Computed values

the study of adsorption in HSE06+D4 (starting from r2SCAN's structures) run on LiCu3ZnSi2S7(010) (space group Cc, No. 9), slab: large (remark: at this coverage) finished: H adsorption energy (HSE06+D4) = -0.04 eV
r2SCAN run on Li2Mg2O3 (space group R-3m, No. 166) finished: D_calc = 3.04 g/cm3, energy relative to the most stable decomposition products = 27 meV/atom, cohesive energy = 4.68 eV/atom
r2SCAN run on La2Hf2O7(001) (space group P21, No. 4) finished: surface energy γ = 0.79 J/m2
r2SCAN+U run on ZnMo2O4 (space group C2/c, No. 15) finished: shear modulus μ = 52 GPa, Young's modulus of elasticity = 139 GPa
r2SCAN run on SrRhGe3(101) (space group Cmmm, No. 65) finished: vacuum work function = 3.59 eV
r2SCAN+rVV10 run on Te24O49 (space group P1, No. 1) finished: volume = 15.0 Å³ per atom
r2SCAN run on Sc4TaC4 (space group C2/m, No. 12) finished: D_calc = 5.47 g/cm3, energy relative to the most stable decomposition products = 14 meV/atom, cohesive energy = 6.76 eV/atom, DOS(E_F) = 0.13 per eV per atom
r2SCAN run on Ra3SiO5 (space group I4/mcm, No. 140), point defect O_i (remark: may include the filling of a band) finished: single-atom oxygen binding energy in the host = -2.00 eV